Simulation summary

Calculations on the As–vacancy complex (As_{Si}–V_{Si}) in 4H-SiC (4H polytype, charge -3, on the Si site with 4 C at 1.88 to 1.89 Å and the Si site with 4 C at 1.89 to 1.90 Å, atom: C with 3 Si at 1.77 Å, 2.1 Å from the defect) with r2SCAN ΔSCF (remark: such values missed their lab check) yield a C 1s core-level shift relative to the same site in the perfect crystal of -3.03 eV, a C 1s XPS chemical shift vs. the mean of all carbon sites in the defect-free crystal of -3.06 eV, a C 1s BE shift due to initial-state effects, relative to the same lattice site in the pristine bulk of -2.88 eV and a core-hole screening component of the carbon 1s XPS chemical shift vs. the same crystallographic site in the defect-free crystal of -0.15 eV.
With rev-vdW-DF2, we obtain for adsorbed ClF3 on bare Al(111) (coverage 0.91 per nm², reacted: split into Cl (on Al) and 3 × F (on Al), 3 Cl-F bonds opened) (remark: the same calculation in r2SCAN+rVV10 missed its lab check) a reaction energy for chemisorption from the gas, with reaction at the surface (negative = exothermic) of -12.38 eV.
With DFT-PBEsol, we obtain for orthorhombic antipolar HfO2 (space group No. 61, Pbca) containing barium on 6.25% of its cation sites and charge-balancing oxygen vacancies on 3.12% of its O sites (in-plane cell vectors of the polar phase's (111) plane scaled by -2% biaxial strain, own orientation of lowest energy, one special quasi-random Hf30Ba2O62 cell) (remark: not checked against measurements) a shortest pseudocubic lattice parameter of 4.962 Å, an intermediate pseudocubic lattice parameter of 5.085 Å and a length of the longest pseudocubic cell edge of 5.238 Å.
With rev-vdW-DF2//r2SCAN+rVV10, we obtain for the ligand transfer F* + SiH4 → H* + SiH3F, which hands H to a top Hf atom (originally bonded to 5 F and 3 O) on fluorine-terminated m-HfO2(-111) with a F surface density of 18.3 nm⁻² (A = 1.31 nm² per surface cell) (remark: not checked against measurements; the starting site has a lower form; the surface is metastable, as it has a lower form) an initial-state adsorption energy E_ads (negative values indicate binding) of -0.20 eV, an energy of reaction from the isolated reactants to the adsorbed products, without desorption of 0.82 eV and a net reaction energy including product desorption, relative to the separated reactants, for the lowest-energy surface form found of 0.56 eV.
Calculations on polar Pca2₁ Hf0.5Zr0.5O2 containing Y on 12.5% of cation sites together with compensating O-site vacancies on 3.12% of O sites ((001) film, equibiaxial strain +2%, one SQS realization (Hf14Zr14Y4O62), lowest unconstrained path found for polarization switching in 32 f.u.) with HSE06 on r2SCAN+rVV10 geometries (remark: not checked against measurements) yield a polarization reversal barrier of 28.0 meV per formula unit.
With r2SCAN with a full core hole, we obtain for an O atom (neighbours Ga at 1.79 Å (which has 4 O), Ga at 1.88 Å (5 O), Ga at 1.92 Å (6 O)) in amorphous Ga2O3 (melt-quench model no. 5, without defects, 1 eV smearing, energy calibration from the experimental ZnO peak position) (remark: such values missed their lab check; a learned potential made the glass) a rising-edge energy at 0.25 Mb in the O K-edge absorption spectrum of 533.04 eV, an intensity-weighted mean energy of the O K-edge absorption (528–548 eV) of 539.20 eV, a photon energy of the 1st of 3 absorption maxima at the oxygen K edge of 536.0 eV, a hν at the 2nd of 3 O K-edge absorption maxima of 539.2 eV and an energy of the 3rd of 3 absorption maxima at the oxygen K edge of 542.4 eV.
With HSE06 on r2SCAN geometries, we obtain for a Ga atom (bonded to 4 O; 3.57 Å from the defect) at interstitial H (charge +1; as a hydroxyl; nearest metals Ga at 2.4 Å, Zn at 2.6 Å, In at 3.0 Å, Ga at 3.1 Å and Zn at 3.3 Å) in amorphous In-Ga-Zn-O (In:Ga:Zn = 1:3:2) (remark: such values missed their lab check; a learned potential made the glass) a quadrupole interaction constant C_Q of the ⁷¹Ga nucleus of -21.5 MHz.
Calculations on F-43m 3C-SiC with 1.56% Ti occupancy of the Si site (7.6×10²⁰ cm⁻³) (non-SOC calculation, ordered array of neutral impurities, host at its undoped r2SCAN lattice constants) with TASK on r2SCAN geometries (remark: not checked against measurements) yield a ratio of free-carrier concentration in the host bands to dopant concentration of 0.00.
Calculations on a surface Ta atom (bonded to 10 Ta, and to N of the adsorbate; 0.1 Å above the adsorbate-free surface's top heavy atom) beside intact adsorbed aniline on bare Ta(110) (coverage 0.81 per nm²) with r2SCAN ΔSCF on r2SCAN+rVV10 geometries (remark: its lab check passed, but had no case like this) yield a BE(Ta 4f7/2) relative to the Fermi edge with single-line experimental calibration of 22.18 eV, a Ta 4f7/2 binding energy shift relative to the substrate peak of 0.62 eV, a Ta 4f7/2 BE shift from the substrate line (initial-state part only) of 0.72 eV and a final-state component of the Ta 4f7/2 CLS (referenced to the substrate line) of -0.10 eV.
With ωB97M-V//ωB97X-D3(BJ), we obtain for the homogeneous gas-phase reaction in which Si(CH3)3(N(CH3)2) exchanges a ligand with GeH4 to yield SiH(CH3)2(N(CH3)2) and GeH3CH3 (remark: not checked against measurements) an activation enthalpy ΔH‡ at 298 K for the singlet pathway from isolated reactants of 315.6 kJ mol⁻¹.
With DFT-HSE06, we obtain for a Ta-for-Ga substitution in zincblende GaAs (charge +1, spin 1/2, about D2d symmetry, nucleus: Ga with 4 As at 2.45 to 2.50 Å, 4.04 Å from the atom with the most spin, mean of 4 alike) (remark: the isotropic part lacks core polarization) a principal value of A(⁶⁹Ga) closest to zero of 2.11 MHz, a gallium-69 hyperfine parameter along the principal axis of second-strongest coupling of 4.49 MHz and a ⁶⁹Ga principal hyperfine coupling constant (largest in magnitude) of 4.60 MHz.
With B3LYP-D4/C-PCM, we obtain for the transition state in the aqueous cleavage of the W-O bond of WO2(OH)-OWO2OH (a cluster model of WO3) by water (helped by NH3) (3 further explicit waters, etchant at 1 mol/L, hydrolysis; at this point: W-O breaks) (remark: the vibrations don't confirm a saddle) an imag. freq. (abs. value) of 25 cm^-1.
Calculations on an O atom (neighbours Ga at 1.89 Å (which has 4 O), Zn at 1.96 Å (4 O), In at 2.24 Å (5 O), Zn at 2.27 Å (5 O)) in amorphous In-Ga-Zn-O (In:Ga:Zn = 5:1:6) (sample 6, generated by quenching, no defect introduced) with DFT-r2SCAN (remark: not checked against measurements; a learned potential made the glass) yield an initial-state O 1s binding energy relative to the average for oxygen in the defect-free film of 0.37 eV.
Calculations on Bi-doped Σ9 (114)[1-10] symmetric tilt grain boundary in bcc Mo (Γ = 1/0.84 atoms/nm²) with DFT-r2SCAN (remark: only its sign was checked against measurements) yield a Rice-Wang strengthening energy per solute atom (positive = strengthening, negative = embrittling), solute left at its as-cleaved site of -2.04 eV and a change in ideal work of separation per area, solute remaining where cleavage leaves it of -0.39 J/m².
With PBEsol on HSE06 geometries, we obtain for Ca on Zr's site next to a vacancy of O in monoclinic ZrO2 in P21/c (charge -1, spin 1/2, on the O site with 3 Zr at a mean 2.09 Å, about C1 symmetry, nucleus: Zr with 7 O at 2.06 to 2.27 Å, 3.4 Å from the atom with the most spin) (remark: hardly checked against measurements for such a metal; much of the isotropic part may be the PAW potential's error; the isotropic part is numerically unsure by about 3 MHz; the orbital term is left out, and may be large; the isotropic part lacks core polarization) a ⁹¹Zr Fermi contact term A_iso of -8.98 MHz.
Calculations on the reaction Ir(CH2CHCHCH2)(Cp)* → Ir(CH2CHCHCH2)* + (Cp)* on Ir(111) precovered with 5.6 CO per nm² (lateral cell area: 1.61 nm²) with rev-vdW-DF2 (remark: this method missed its lab check on clean surfaces' barriers; the saddle is mainly another motion than the bond's breaking) yield a forward barrier E_a,fwd, referenced to the adsorbed reactant of 0.92 eV.
With RPBE, we obtain for a single W adatom at a triangular-microfacet step edge (B step) on the (0001) face of Zr (remark: the same calculation in r2SCAN+rVV10 missed its lab check on metal adatoms; the adatom is metastable, as it's lower once it enters or rearranges the surface; the program warned about an electronic state; the slab's magnetism may be an artefact) a ΔE_ads at the bottom of the step, from the free atom (negative for exothermic adsorption) of -6.315 eV.
Calculations on θ-CuAl2 (112)[1-10] STGB with interstitial N (Γ = 1/0.83 atoms/nm²) with DFT-PBEsol (remark: not checked against measurements; it's nearly two separate defects in one place) yield a segregation energy for the energetically preferred site, interstitial solute in bulk CuAl2 as reference (negative = stable segregation) of -0.13 eV.
Calculations on a Cl atom (in BCl2; bonded to B) of the adsorbed product of the step BCl3 → BCl2* + Cl* on adsorbate-free Pt(111) (coverage = 0.94/nm2) with r2SCAN ΔSCF on r2SCAN+rVV10 geometries (remark: its lab check passed, but had no case like this; the program warned about the relaxation's electronic state; the product may have lower forms) yield a BE(Cl 2p3/2) relative to the Fermi edge with single-line experimental calibration of 198.34 eV.
Calculations on B on Mg's site next to B on Mg's site in MgO in Fm-3m (charge -1, C2v symmetry, local vibrational mode: the 2nd highest of 5, shared by the defect's B and B) with PBEsol at r2SCAN's lattice (remark: its lab check passed, but had no case like this) yield a harmonic frequency of 982 cm^-1.
Calculations on an Os-for-In substitution in cubic InP in F-43m (lowest-energy configuration for each charge state) with DD-r2SCAN yield a charge-state +1 relaxation volume, Fermi level pinned to the valence band edge of -14.7 Å^3, a defect relaxation volume in charge state +1 at E_F = E_CBM of -0.6 Å^3, a formation energy shift per percent of tensile biaxial (001) strain, q = +1, at E_F = E_V of 59 meV/% and a strain coefficient of the formation energy for uniaxial stress along [110], tension positive, charge state q = +1, E_F = VBM of 29 meV/%.
Calculations on the gas-phase insertion pathway from SiCl(CH3)3 + SiF2 to CH3Si(CH3)2SiClF2 with ωB97X-D3(BJ) yield a Si···Cl distance for the cleaved bond in the product of 3.61 Å, a Si-Cl Mayer BO (cleaved bond, product) of 0.02, a Si-Si distance (new bond in the product) of 2.32 Å, a Si-Si Mayer bond order (new bond in the product) of 0.90, an interatomic distance R(Si-Cl) of the newly created bond in the product of 2.05 Å and a Mayer bond index for the Si-Cl bond formed in the product of 1.17.
Calculations on a surface Co atom (bonded to 9 Co, and to C of the adsorbate; 0.2 Å above the adsorbate-free surface's top heavy atom; one of 3 alike) beside intact adsorbed tricarbonyl(1,3-cyclohexadiene)ruthenium on adsorbate-free Co(0001) (coverage = 1.19/nm2) with r2SCAN ΔSCF on r2SCAN+rVV10 geometries (remark: its lab check passed, but had no case like this; its calibration, in a metal, may not carry over; about the mean of a spin-split line) yield a BE(Co 2p3/2) relative to the Fermi edge with single-line experimental calibration of 778.38 eV.
With r2SCAN molecular dynamics, we obtain for the recoil ejection of WH from the surface of initially bare W(110), then modified (added H: 1.2 per nm²) (kick along the outward normal to the group WH as a whole with ligands that it shared with its neighbours, which has 10 W-W and 2 H-W bonds to the surface and whose W lies 1.10 Å below the highest atom, 0.85 nm² cell at 0 K, one trajectory after a recoil of 10.74 eV, the departing fragment being the kicked atoms with any ligands that hung on them, less any that have broken away) a vertical rise of the escaping fragment at 177.79 fs of 3.51 Å, a vertical rise of the escaping fragment at 239.74 fs of 4.00 Å and a vertical rise of the escaping fragment at 317.54 fs of 4.50 Å.
Calculations on the aqueous-phase H3PO4 attack that cleaves the Ti–O bond of the Ti-silicate model cluster Ti(OH)3-OSi(OH)3 (with 3 extra explicit water molecules and 1 M etchant, route where the new group first attaches to the metal) with B3LYP-D4/C-PCM (remark: this method missed its lab check; the metal has fewer neighbors than in many solids, so may react far more easily than its film; the metal may hold too few waters; ωB97M-V's barriers on metals are below measured ones; forms with a further bridge, which can be much lower, were left out) yield a ΔG at 25 °C from the lower to the upper of the two points defining the ωB97M-V barrier of 55.9 kJ mol⁻¹.
Calculations on Si–Si bond cleavage in SiH(SiH3)F-SiH3 (a cluster model of silicon) via acid hydrolysis with aqueous H3O⁺ (1 M etchant, 3 more waters treated explicitly, associative channel) with PBE0-D3(BJ)/SMD//B3LYP-D4 (remark: this method missed its lab check; probably too high, as the hydronium must stay beside the bond) yield a Gibbs energy of activation at 25 °C taken as the largest increase from the reactants or any preceding minimum of 154.0 kJ mol⁻¹ and a log10 of the Eyring rate constant per bond (s⁻¹) at 25 °C and 1 M etchant of -14.2.
Calculations on a Zn atom (bonded to 4 O; 2.34 Å from the defect) at interstitial H (charge -1; as a hydroxyl; nearest metals Zn at 2.3 Å, Zn at 2.5 Å, In at 2.8 Å, Zn at 3.3 Å and In at 3.3 Å) in amorphous In-Zn oxide (In:Zn = 1:1) with DFT-r2SCAN (remark: such values missed their lab check; a learned potential made the glass; it may ionize in a larger cell; metals trap two of the electrons, and in HSE06 such forms are almost never as stable as charge +1) yield a ⁶⁷Zn NQCC (C_Q) of 31.2 MHz and an asymmetry parameter of the nuclear quadrupole interaction of 0.15.
With transition-state theory on RPBE with r2SCAN+rVV10's prefactor, we obtain for an isolated Fe adatom at the A step of stepped Cu(111) (square microfacet) (remark: the same calculation in r2SCAN+rVV10 missed its lab check on barriers) a single-path rate of adatom descent at the step via the hopping mechanism at 25 °C of 130 s⁻¹, a single-path rate of adatom descent at the step via the hopping mechanism at 100 °C of 15000 s⁻¹, a single-path rate of adatom descent at the step via the hopping mechanism at 250 °C of 3.6e+06 s⁻¹ and a single-path rate of adatom descent at the step via the hopping mechanism at 400 °C of 7.3e+07 s⁻¹.
Calculations on the reaction La-O + HBr → La-Br + H-O of one molecule with one La-O bond in a-LaAlO3 (at one 2.79 Å bond picked for a low transition state, with the attacked La bonded to 6 O, and the leaving O to 4 La at angles of 87°, 127° and 130° to the bond, in the product) with r2SCAN+rVV10 (remark: a learned potential made the glass; other bonds change too; the molecule falls apart with no barrier; the attacked bond doesn't fully break) yield a La···O separation of the attacked centre and the leaving atom of 3.00 Å, a separation between the La under attack and the incoming molecule's Br of 3.42 Å, a distance between the attacking molecule's bromine and the transferring hydrogen of 2.00 Å and an internuclear distance r from the migrating H to the leaving-group O of 0.99 Å.
Calculations on interstitial Mn in Ge4Se3S in P-1 (an ordered alloy) with r2SCAN+rVV10 with HSE06 band edges (remark: a lower state may be missing; a further charge may be stable) yield a most positive stable charge state of 2 e and a lowest stable charge state q of 0.00 e.
Calculations on the reaction NbCp(CO)4(g) + 10/3 SiH2I2(g) → NbSi2(s) + 5/3 CH3CCH(g) + 4/3 SiI2(g) + 4 CO(g) + 1/2 H2(g) + 4 HI(g) with rev-vdW-DF2 (remark: this method missed its lab check, putting depositions too far uphill) yield a ZPE-uncorrected reaction energy (electronic energies only) of 8.44 eV, a ΔG at 200 °C with each gas at 1 bar of 3.11 eV, a ΔG at 300 °C with each gas at 1 bar of 2.09 eV and a ΔG at 400 °C with each gas at 1 bar of 1.08 eV.
Calculations on CH3 on Ru(0001) precovered with C6H10 (2,3-dimethylbutadiene) at 1.3 per nm² (1.59 nm² cell, dmbd: 2,3-dimethylbutadiene) with rev-vdW-DF2 yield a d_min(C–Ru), adsorbate C to surface Ru of 2.27 Å and a r(C–H) within the adsorbate of 1.13 Å.